DFT results

crystal; symmetry; lab value; method; electronic contribution to the dielectric constant from r2SCAN
PbSb2O6-type calcium metaantimonate; P-31m; -; r2SCAN meta-GGA; 3.36
orthorhombic potassium plumbate (K₂PbO₃); Cmc2₁; -; r2SCAN meta-GGA; 3.45
orthorhombic cesium tetraiodogallate (CsGaI₄); I222; -; r2SCAN meta-GGA; 3.35
zincite (zinc oxide); -; electronic permittivity 3.75 (wurtzite); r2SCAN meta-GGA; 4.39
monoclinic LaIBr₂; P2₁/m; -; r2SCAN meta-GGA; 4.60
tetragonal K₂ZnGeSe₄; I-4; -; r2SCAN meta-GGA; 5.15
RbBaScBr6; P21; -; r2SCAN meta-GGA; 3.34
monoclinic SrPbI₄ (strontium lead iodide); P2/c; -; r2SCAN meta-GGA; 4.75
tetragonal Li₂HgO₂ (lithium mercury oxide); I4/mmm; -; r2SCAN meta-GGA; 3.40
tetragonal LiGaGeSe₄; I-4; -; r2SCAN meta-GGA; 5.97
tetragonal NaAg₂PS₄; I-42m; -; r2SCAN meta-GGA; 5.31
rhombohedral rubidium bromate (RbBrO₃); R3m; -; r2SCAN meta-GGA; 2.73